1. bare Ir(111), Ti atom (bonded to 4 Br, and to 4 Ir of the surface) of intact adsorbed TiBr4, coverage 0.98 per nm²: PBEsol ΔSCF on r2SCAN+rVV10 geometries (remark: not checked against measurements; less sure for a transition metal in a compound) shift in Ti 2p3/2 core ionisation energy (binding energy plus adsorbate-free surface work function) relative to titanium attached to 4 Br in TiBr4 gas -3.15 eV
2. hydroxylated anatase TiO2(001), with 4.7 terminal OH per nm², surface Ti atom (bonded to 5 O, and to N of the adsorbate; 1.5 Å below the adsorbate-free surface's top heavy atom) beside intact adsorbed pyridine, coverage 0.78 per nm²: PBEsol ΔSCF on r2SCAN+rVV10 geometries (remark: the real surface's full reconstruction is left out; less sure for a transition metal in a compound) Ti 2p3/2 CLS relative to the substrate component -0.05 eV
3. bare TiN(100), surface Ti atom (bonded to 5 N, and to O of the adsorbate; 0.2 Å above the adsorbate-free surface's top heavy atom) beside the adsorbed product of the step Ti(OiPr)4 → Ti(OiPr)3* + OiPr*, coverage 0.86 per nm²: RPBE ΔSCF on r2SCAN+rVV10 geometries (remark: its lab check passed, but had no case like this; not fully relaxed in its magnetic state; the product may have lower forms) Ti 2p3/2 CLS relative to the substrate component 0.44 eV
4. bare (-111) surface of monoclinic HfO2, Ti atom (in C9H21O3Ti; bonded to 3 O, and to 2 O of the surface) of the adsorbed product of the step Ti(OiPr)4 → Ti(OiPr)3* + OiPr*, surface coverage 0.76 nm⁻²: r2SCAN ΔSCF on r2SCAN+rVV10 geometries (remark: not checked against measurements; the product may have lower forms; less sure, as electrons probably drifted into a level that the hole pulls down; less sure for a transition metal in a compound) core-level Ti 2p3/2 binding-energy shift (relative to Ti bonded to 4 O in gaseous Ti(OiPr)4) 0.54 eV, final-state (screening) part of the Ti 2p3/2 shift (relative to Ti bonded to 4 O in gaseous Ti(OiPr)4) -1.30 eV
5. pristine (001) facet of C54-type TiSi2, surface Ti atom (bonded to 8 Si, and to Cl and P of the adsorbate; 0.1 Å above the adsorbate-free surface's top heavy atom) beside reacted PCl3 (split into P (on Si and Ti) and 3 × Cl (on Ti)), surface coverage 0.64 nm⁻²: RPBE ΔSCF on r2SCAN+rVV10 geometries (remark: its lab check passed, but had no case like this; the thin slab distorts; the surface is metastable, as it has a lower form; other products may be lower) Ti 2p3/2 CLS relative to the substrate component 0.90 eV
6. amorphous Ta2O5 with 4.7 OH per nm², Ti atom (in C9H21O3Ti; bonded to 3 O, and to 3 O of the surface) of the adsorbed product of the step O-H* + Ti(OiPr)4 → O-Ti(OiPr)3* + iPrOH, coverage 0.79 per nm²: PBEsol ΔSCF on r2SCAN+rVV10 geometries (remark: not checked against measurements; one small patch, and a learned potential made the glass; the surface is metastable, as it has a lower form; the product may have lower forms; less sure for a transition metal in a compound) core-level Ti 2p3/2 binding-energy shift (relative to Ti bonded to 4 O in gaseous Ti(OiPr)4) 0.01 eV